TlHgF2 in C2/m | r²SCAN+rVV10 | static εr: 13.4
Rb2SbF5 in Cmcm | r²SCAN | static εr: 6.9
GeOsS in Pmn2_1 | GGA-PBEsol | static εr: 30.4
KSbP2S6 in P2_12_12_1 | r²SCAN+rVV10 | static εr: 21.2
Rb2U3O8(IO3)4 in P-1 | r²SCAN | static εr: 13.1
CsPbF3 in R3c | HSE | static εr: 15.6
CsTaB2O6 in Cm | r²SCAN | static εr: 20.0
Ti2O3(C2O4) in P-1 | r²SCAN+D4 | static εr: 23.3
NaIO3 in R3c | r²SCAN | static εr: 7.2
CaIn2P2 in P6_3/mmc | r²SCAN+rVV10 | static εr: 16.7
Nd3AgSiS7 in P6_3 | r²SCAN+rVV10 | static εr: 14.3
Ag3BrCl2 in P-3m1 | r²SCAN | static εr: 11.6
NaAg3Sc4S8 in P-3m1 | r²SCAN+rVV10 | static εr: 21.0
KAlSi2O6 in P2_1 | GGA-PBEsol | static εr: 5.8; vs expt.: KAlSi2O6 (leucite, I41/a): static permittivity 7.13 (radio frequency)
Ba3Hf3GeS10 in P-1 | r²SCAN+rVV10 | static εr: 42.4
BaCu2GeS4 in I-42m | r²SCAN | static εr: 10.8
fresnoite (Ba2TiSi2O8) | r²SCAN | static εr: 13.6; vs expt.: static permittivity 15 (fresnoite, tetragonal, single crystal, along a, constant stress)
Ca(SCN)2 in C2/c | HSE | static εr: 8.0
NbO2Cl in Pnma | r²SCAN+D4 | static εr: 11.3
LaAgO2 in R-3m | r²SCAN | static εr: 11.5
BaMg2F6 in P4/mmm | r²SCAN | static εr: 6.3
NbWO5(ClO2) in P-1 | r²SCAN+rVV10 | static εr: 19.9
LiIn(CO3)2 in C2/c | HSE | static εr: 9.5
SnO2 in Pnma | r²SCAN+rVV10 | static εr: 8.9; vs expt.: SnO2 (cassiterite, P42/mnm): static permittivity 14 (natural mineral grains)